DFT results

Compound, Space group, System, Theory, Remark, Energy of formation [eV]
lead tin sulfide Pb3Sn2S5, "Immm, no. 71", "neutral Pb monovacancy (VPb) (site 2 of 2), 30-site supercell, all Δμ = 0 relative to the elemental phases", r²SCAN+SOC, doubtful: it includes the strain energy of another functional's geometry, 1.0
calcium gallium iodide CaGaI3, "C2/m, no. 12", "neutral Ga monovacancy (VGa), 30-site supercell, all Δμ = 0 relative to the elemental phases", MACE-MPA-0 (machine-learned potential), -, 0.3
HgZn7SeTe7, Pm, "neutral Se-on-Te antisite (site 7 of 7), 32-atom cell, from the pure elements", DFT-HSE06, doubtful: it includes the strain energy of another functional's geometry, -0.3
Mg3Ga intermetallic, "P-6m2, no. 187", "neutral interstitial Mg (Mg_i), 48-atom cell, Mg-rich growth conditions", MS0, doubtful: it includes the strain energy of another functional's geometry, 0.0
Hf5TaC4N2, "P-3m1, no. 164", "neutral N monovacancy (VN), 36-site supercell, all Δμ = 0 relative to the elemental phases", DFT-HSE06, doubtful: it includes the strain energy of another functional's geometry, 3.0
strontium scandium antimonide SrScSb, "P4/nmm, no. 129", "neutral interstitial Sr (Sr_i), 24-site supercell, all Δμ = 0 relative to the elemental phases", DFT-HSE06, doubtful: it includes the strain energy of another functional's geometry, 3.5
Co7Cu intermetallic, "Fm-3m, no. 225", "neutral Co-on-Cu antisite (CoCu), 32-atom cell, Cu-rich growth conditions", DFT-PBEsol, -, -0.6
V2Ru3Ir3 intermetallic, "Pm, no. 6", "neutral Ir monovacancy (v_Ir) (site 1 of 3), 32-site supercell, all Δμ = 0 relative to the elemental phases", DFT-r2SCAN, -, 3.0
YSc4AlN6, Pm, "neutral Al-on-Sc antisite (site 2 of 4), 24-atom cell, from the pure elements", vdW-DF3-opt1, doubtful: it includes the strain energy of another functional's geometry, 2.2
Ti5Ta2Pd intermetallic, "Fmm2, no. 42", "neutral Ti monovacancy (VTi) (site 1 of 3), 32-site supercell, all Δμ = 0 relative to the elemental phases", r²SCAN+D3(BJ), -, 1.7
Y8Sn5Bi intermetallic, "I-4, no. 82", "neutral H interstitial defect (H_i), 28-site supercell, all Δμ = 0 relative to the elemental phases", DFT-PBEsol, -, -0.4
In5AlN4As2, "P3m1, no. 156", "neutral As monovacancy (VAs) (next to 4 In), 36-site supercell, all Δμ = 0 relative to the elemental phases", DFT-HSE06, doubtful: it includes the strain energy of another functional's geometry, -0.8
In3Ga2Sb5, Cm, "neutral Ga interstitial, 30-atom cell, from the pure elements", DFT-HSE06, doubtful: it includes the strain energy of another functional's geometry, 1.8
Cu2HgBr3I, "Cm, no. 8", "neutral Br monovacancy (VBr) (site 1 of 2), 35-site supercell, all Δμ = 0 relative to the elemental phases", DFT (LDA), doubtful: it includes the strain energy of another functional's geometry, 2.3
magnesium nickel boride MgNi3B, "Pm-3m, no. 221", "neutral Ni-on-Mg antisite (NiMg), 35-site supercell, all Δμ = 0 relative to the elemental phases", SevenNet-l3i5 (machine-learned potential), -, 1.4
Nb4Sn3 intermetallic, "I4/mmm, no. 139", "neutral Sn-on-Nb antisite (SnNb) (14-fold site), 35-atom cell, Nb-rich growth conditions", r²SCAN+SOC, doubtful: it includes the strain energy of another functional's geometry, 2.3
Hg2Zn2SeTe3, "Pm, no. 6", "neutral Hg monovacancy (VHg) (site 4 of 4), 32-site supercell, all Δμ = 0 relative to the elemental phases", r²SCAN+D4, doubtful, 1.2
Ca2Ni3CuGa4 intermetallic, "P-4m2, no. 115", "neutral Cu-on-Ni antisite (CuNi) (5-fold site), 30-site supercell, all Δμ = 0 relative to the elemental phases", DFT-HSE06, doubtful: it includes the strain energy of another functional's geometry, 0.4
francium rubidium niobium telluride Fr2RbNbTe4, "I-42m, no. 121", "neutral Rb-on-Fr antisite (RbFr), 32-site supercell, all Δμ = 0 relative to the elemental phases", r²SCAN+SOC, doubtful: it includes the strain energy of another functional's geometry, 0.0
ZrRuAu2 intermetallic, "P4/mmm, no. 123", "neutral Ru monovacancy (VRu), 32-site supercell, all Δμ = 0 relative to the elemental phases", PET-MAD-S 1.6 (machine-learned potential), -, 0.8
ZrAu3, Pmmn, "neutral Au vacancy (site 1 of 2), 32-atom cell, Zr-rich", DFT-r2SCAN, -, 0.5
VRu2Zn intermetallic, "P4/mmm, no. 123", "neutral Zn monovacancy (v_Zn), 32-site supercell, all Δμ = 0 relative to the elemental phases", DFT-PBEsol, -, 2.7
NbPt5Pd2, I4/mmm, "neutral Nb-on-Pd antisite, 32-atom cell, from the pure elements", PET-OMat-S (machine-learned potential), -, -2.0
HfZr6N7, C2/m, "neutral O interstitial, 28-atom cell, from the pure elements", BEEF-vdW, doubtful: it includes the strain energy of another functional's geometry, -0.3
In7As3Sb4, "Cm, no. 8", "neutral In monovacancy (VIn) (site 4 of 7), 42-site supercell, all Δμ = 0 relative to the elemental phases", MACE-MPA-0 (machine-learned potential), -, 1.1
sodium iridium sulfide NaIrS2, "P-3m1, no. 164", "neutral Na monovacancy (VNa), 36-site supercell, all Δμ = 0 relative to the elemental phases", vdW-DF, doubtful: it includes the strain energy of another functional's geometry, 1.8
barium indium oxide BaInO3, "Pm-3m, no. 221", "neutral Ba-on-In antisite (BaIn), 35-site supercell, all Δμ = 0 relative to the elemental phases", MACE-MPA-0 (machine-learned potential), -, 1.3
Ba3SeO6, "R-3, no. 148", "neutral Ba monovacancy (VBa) (9-fold site), 30-site supercell, all Δμ = 0 relative to the elemental phases", MACE-MPA-0 (machine-learned potential), -, 6.3
indium aluminum antimonide In5Al3Sb8, "Cm, no. 8", "neutral interstitial Al (Al_i), 48-site supercell, all Δμ = 0 relative to the elemental phases", DFT-HSE06, doubtful: it includes the strain energy of another functional's geometry, 2.4
InAlBSb3, "Imm2, no. 44", "neutral In monovacancy (VIn), 30-site supercell, all Δμ = 0 relative to the elemental phases", optB88-vdW, doubtful: it includes the strain energy of another functional's geometry, 0.1
FrAgF5, C2/m, "neutral Cu interstitial, 28-atom cell, from the pure elements", DFT-r2SCAN, doubtful, -2.0
Ge4SSe3, "Pc, no. 7", "neutral Ge monovacancy (VGe) (site 2 of 4), 32-site supercell, all Δμ = 0 relative to the elemental phases", PET-OMat-S (machine-learned potential), doubtful: it includes the strain energy of another functional's geometry, 1.1